Computed values

crystal; system; functional; remark; isotropic ⁸⁷Sr hyperfine coupling constant [MHz]; axial hyperfine constant b(⁸⁷Sr) (with A∥ = a + 2b) [MHz]
monoclinic ZrO2; Cl_O-Sr_Zr complex, charge -2, spin 1/2, on the O site with 3 Zr at a mean 2.09 Å, about C1 symmetry, nucleus: Sr with 6 O at 2.28 to 2.52 Å and 1 Cl at 2.74 Å, part of the defect, 3.64 Å from the atom with the most spin; PBEsol on HSE06 geometries; the isotropic part lacks core polarization; 0.29; -0.12